At the HSE06 on r2SCAN geometries level, a Zn atom (neighbours O at 1.94, 1.95, 1.97 and 2.05 Å; nearest metal Ga at 3.07 Å; 2.74 Å from the defect) at interstitial H (charge 0; as H on metal; nearest metals Zn at 1.8 Å, Zn at 2.7 Å, Ga at 3.0 Å, Ga at 3.3 Å and Ga at 3.3 Å) in amorphous InGaZnO4 (remark: a learned potential made the glass; the isotropic part lacks core polarization; this form is never the stable one in HSE06) shows an isotropic part of the ⁶⁷Zn hyperfine interaction of -5.1 MHz, a principal ⁶⁷Zn hyperfine coupling constant of smallest magnitude of -4.7 MHz, a principal value of A(⁶⁷Zn) with the second-largest magnitude of -5.3 MHz and a largest-magnitude ⁶⁷Zn A-tensor principal component of -5.3 MHz.
At the LAK on r2SCAN geometries level, a Zn atom (neighbours O at 1.89, 1.91, 2.12 and 2.15 Å; H at 1.71 Å; nearest metal Ga at 2.85 Å; 1.71 Å from the defect) at interstitial H (charge 0; as H on metal; nearest metals Zn at 1.7 Å, Zn at 1.7 Å, Ga at 2.5 Å, Zn at 2.9 Å and In at 3.4 Å) in amorphous 1:3:6 indium-gallium-zinc oxide (remark: a learned potential made the glass; the structure isn't a minimum in HSE06; the isotropic part lacks core polarization; this form is never the stable one in HSE06) shows an isotropic part of the ⁶⁷Zn hyperfine interaction of -54.9 MHz, a principal ⁶⁷Zn hyperfine coupling constant of smallest magnitude of -34.4 MHz, a principal value of A(⁶⁷Zn) with the second-largest magnitude of -57.4 MHz and a largest-magnitude ⁶⁷Zn A-tensor principal component of -72.8 MHz.
According to r²SCAN, a Zn atom (neighbours O at 1.90, 1.91, 1.96 and 2.03 Å; nearest metal Zn at 2.81 Å; 4.6 Å from the defect) at an O vacancy (charge +1; the missing O was bonded to 2 Ga and 1 Zn; nearest metals Ga at 1.8 Å, Ga at 2.0 Å, Zn at 2.6 Å, Zn at 3.0 Å and Zn at 3.4 Å) in amorphous Ga-Zn oxide (Ga:Zn = 1:5) (remark: not checked against measurements; a learned potential made the glass; the isotropic part lacks core polarization; this form is never the stable one in HSE06) has an isotropic part of the ⁶⁷Zn hyperfine interaction of 15.6 MHz, a principal ⁶⁷Zn hyperfine coupling constant of smallest magnitude of 13.3 MHz, a principal value of A(⁶⁷Zn) with the second-largest magnitude of 14.5 MHz and a largest-magnitude ⁶⁷Zn A-tensor principal component of 19.0 MHz.
At the HSE06 on r2SCAN geometries level, a Zn atom (neighbours O at 1.92, 1.97 and 1.98 Å; nearest metal Ga at 2.86 Å; 1.73 Å from the defect) at an O vacancy (charge +1; the missing O was bonded to 2 Ga and 2 Zn; nearest metals Zn at 1.7 Å, Ga at 1.8 Å, Ga at 2.2 Å, Zn at 2.9 Å and Ga at 3.6 Å) in amorphous Ga-Zn oxide (Ga:Zn = 1:2) (remark: not checked against measurements; a learned potential made the glass; the isotropic part lacks core polarization; this form is never the stable one in HSE06) shows an isotropic part of the ⁶⁷Zn hyperfine interaction of 124 MHz, a principal ⁶⁷Zn hyperfine coupling constant of smallest magnitude of 114 MHz, a principal value of A(⁶⁷Zn) with the second-largest magnitude of 117 MHz and a largest-magnitude ⁶⁷Zn A-tensor principal component of 140 MHz.
At the HSE06 on r2SCAN geometries level, a Zn atom (neighbours O at 1.95, 1.98 and 2.11 Å; nearest metal Zn at 2.73 Å; 2.84 Å from the defect) with the most spin in its sphere at an O vacancy holding one H (charge 0; as H on metal; the missing O was bonded to 1 Ga and 2 Zn; nearest metals Ga at 1.8 Å, Zn at 2.1 Å, Zn at 2.7 Å, Zn at 2.8 Å and Zn at 3.7 Å) in amorphous 1:1:2 indium-gallium-zinc oxide (remark: not checked against measurements; a learned potential made the glass; it may ionize in a larger cell; the isotropic part lacks core polarization; this form is never the stable one in HSE06) shows an isotropic part of the ⁶⁷Zn hyperfine interaction of 450 MHz, a principal ⁶⁷Zn hyperfine coupling constant of smallest magnitude of 441 MHz, a principal value of A(⁶⁷Zn) with the second-largest magnitude of 442 MHz and a largest-magnitude ⁶⁷Zn A-tensor principal component of 469 MHz.